DFT results

At the r2SCAN+rVV10 level, glassy Si–N–H (65 at.% Si, 25 at.% N and 10 at.% H, 2.596 g/cc) (remark: a learned potential made the glass) shows a modulus of elasticity of 147 GPa, a mean coordination of 3.74, an avg. bond length of 2.065 angstrom, a ΔE_f of -0.285 eV per atom and a pressure (−Tr(σ)/3) of 2.8 GPa. According to r2SCAN+rVV10, glassy C–H (78 at.% C and 22 at.% H, 3.020 g/cc) (remark: a learned potential made the glass) has a modulus of elasticity of 683 GPa, a mean coordination of 3.79, an avg. bond length of 1.509 angstrom, a ΔE_f of 0.450 eV per atom and a pressure (−Tr(σ)/3) of 29 GPa. At the r2SCAN+rVV10 level, amorphous Si78H14O8 at 2.341 g/cm³ (remark: a learned potential made the glass) shows a modulus of elasticity of 100 GPa, a mean coordination of 3.82, an avg. bond length of 2.262 angstrom, a ΔE_f of -0.0970 eV per atom and a pressure (−Tr(σ)/3) of 3.8 GPa. At the r2SCAN+rVV10 level, glassy Si–C–H (44 at.% Si, 31 at.% C and 25 at.% H, 2.087 g/cc) (remark: a learned potential made the glass) shows a modulus of elasticity of 114 GPa, an avg. bond length of 1.974 angstrom, a ΔE_f of 0.137 eV per atom and a pressure (−Tr(σ)/3) of -2.9 GPa. At the r2SCAN+rVV10 level, glassy B55N45 (3.463 g/cc) (remark: a learned potential made the glass) shows a modulus of elasticity of 739 GPa, a mean coordination of 4.07, an avg. bond length of 1.549 angstrom, a ΔE_f of -0.707 eV per atom and a pressure (−Tr(σ)/3) of 35 GPa. According to r2SCAN+rVV10, glassy B0.8N0.2 (1.775 g/cc) (remark: a learned potential made the glass) has a modulus of elasticity of 144 GPa, a mean coordination of 4.28, an avg. bond length of 1.666 angstrom, a ΔE_f of -0.106 eV per atom and a pressure (−Tr(σ)/3) of -2.1 GPa. According to r2SCAN+rVV10, glassy C–H (69 at.% C and 31 at.% H, 2.209 g/cc) (remark: a learned potential made the glass) has a modulus of elasticity of 253 GPa, a mean coordination of 3.41, an avg. bond length of 1.478 angstrom, a ΔE_f of 0.265 eV per atom and a pressure (−Tr(σ)/3) of 8.8 GPa. According to r2SCAN+rVV10, amorphous C59H41 at 1.543 g/cm³ (remark: a learned potential made the glass) has a modulus of elasticity of 64.4 GPa, a mean coordination of 3.19, an avg. bond length of 1.432 angstrom, a ΔE_f of 0.119 eV per atom and a pressure (−Tr(σ)/3) of 2.0 GPa. At the r2SCAN+rVV10 level, glassy C–H (91 at.% C and 9 at.% H, 2.639 g/cc) (remark: a learned potential made the glass) shows a modulus of elasticity of 424 GPa, a mean coordination of 3.37, an avg. bond length of 1.480 angstrom, a ΔE_f of 0.526 eV per atom and a pressure (−Tr(σ)/3) of 7.7 GPa. According to r2SCAN+rVV10, glassy Si-B (30 at.% B, balance Si, 2.232 g/cc) (remark: a learned potential made the glass) has a modulus of elasticity of 128 GPa, a mean coordination of 4.42, an avg. bond length of 2.173 angstrom, a ΔE_f of 0.311 eV per atom and a pressure (−Tr(σ)/3) of -3.5 GPa. At the r2SCAN+rVV10 level, glassy H26N22O10Si42 (2.131 g/cc) (remark: a learned potential made the glass) shows a modulus of elasticity of 88.5 GPa, an avg. bond length of 1.896 angstrom, a ΔE_f of -0.764 eV per atom and a pressure (−Tr(σ)/3) of -0.45 GPa. According to r2SCAN+rVV10, glassy Si–H (92 at.% Si and 8 at.% H, 2.207 g/cc) (remark: a learned potential made the glass) has a modulus of elasticity of 106 GPa, an avg. bond length of 2.362 angstrom, a ΔE_f of 0.241 eV per atom and a pressure (−Tr(σ)/3) of -0.63 GPa. According to r2SCAN+rVV10, glassy Si0.74C0.26 (2.560 g/cc) (remark: a learned potential made the glass) has a modulus of elasticity of 166 GPa, an avg. bond length of 2.138 angstrom, a ΔE_f of 0.229 eV per atom and a pressure (−Tr(σ)/3) of -2.8 GPa. According to r2SCAN+rVV10, glassy Si–C–N–H (16 at.% Si, 62 at.% C, 5 at.% N and 17 at.% H, 2.179 g/cc) (remark: a learned potential made the glass) has a modulus of elasticity of 167 GPa, a mean coordination of 3.37, an avg. bond length of 1.641 angstrom, a ΔE_f of 0.245 eV per atom and a pressure (−Tr(σ)/3) of 0.18 GPa. According to r2SCAN+rVV10, amorphous C50H50 at 2.050 g/cm³ (remark: a learned potential made the glass) has a modulus of elasticity of 196 GPa, a mean coordination of 3.71, an avg. bond length of 1.496 angstrom, a ΔE_f of 0.131 eV per atom and a pressure (−Tr(σ)/3) of 20 GPa. At the r2SCAN+rVV10 level, glassy C–H (62 at.% C and 38 at.% H, 1.595 g/cc) (remark: a learned potential made the glass) shows a modulus of elasticity of 64.7 GPa, a mean coordination of 3.22, an avg. bond length of 1.433 angstrom, a ΔE_f of 0.141 eV per atom and a pressure (−Tr(σ)/3) of 1.5 GPa. At the r2SCAN+rVV10 level, amorphous Si41N38C21 at 2.297 g/cm³ (remark: a learned potential made the glass) shows a modulus of elasticity of 158 GPa, an avg. bond length of 1.792 angstrom, a ΔE_f of -0.376 eV per atom and a pressure (−Tr(σ)/3) of -6.6 GPa. According to r2SCAN+rVV10, glassy B0.67N0.17Si0.16 (2.272 g/cc) (remark: a learned potential made the glass) has a modulus of elasticity of 199 GPa, a mean coordination of 4.60, an avg. bond length of 1.797 angstrom, a ΔE_f of -0.0379 eV per atom and a pressure (−Tr(σ)/3) of -2.4 GPa. At the r2SCAN+rVV10 level, glassy Si–C–N–H (33 at.% Si, 11 at.% C, 28 at.% N and 28 at.% H, 2.725 g/cc) (remark: a learned potential made the glass) shows a modulus of elasticity of 201 GPa, an avg. bond length of 1.789 angstrom, a ΔE_f of -0.505 eV per atom and a pressure (−Tr(σ)/3) of 5.8 GPa. At the r2SCAN+rVV10 level, glassy silicon-hydrogen (75 at.% Si and 25 at.% H, 1.991 g/cc) (remark: a learned potential made the glass) shows a modulus of elasticity of 76.0 GPa, a mean coordination of 3.99, an avg. bond length of 2.354 angstrom, a ΔE_f of 0.214 eV per atom and a pressure (−Tr(σ)/3) of -0.057 GPa. At the r2SCAN+rVV10 level, amorphous C54Si46 at 2.310 g/cm³ (remark: a learned potential made the glass) shows a modulus of elasticity of 192 GPa, an avg. bond length of 1.909 angstrom, a ΔE_f of 0.381 eV per atom and a pressure (−Tr(σ)/3) of -10 GPa. According to r2SCAN+rVV10, amorphous Si47H35N18 at 2.247 g/cm³ (remark: a learned potential made the glass) has a modulus of elasticity of 96.5 GPa, a mean coordination of 3.74, an avg. bond length of 2.027 angstrom, a ΔE_f of -0.207 eV per atom and a pressure (−Tr(σ)/3) of 4.7 GPa. According to r2SCAN+rVV10, amorphous Si52H26N22 at 2.080 g/cm³ (remark: a learned potential made the glass) has a modulus of elasticity of 85.1 GPa, a mean coordination of 3.68, an avg. bond length of 2.049 angstrom, a ΔE_f of -0.280 eV per atom and a pressure (−Tr(σ)/3) of -0.52 GPa. At the r2SCAN+rVV10 level, glassy N53O5Si42 (2.909 g/cc) (remark: a learned potential made the glass) shows a modulus of elasticity of 240 GPa, an avg. bond length of 1.792 angstrom, a ΔE_f of -1.18 eV per atom and a pressure (−Tr(σ)/3) of -6.9 GPa.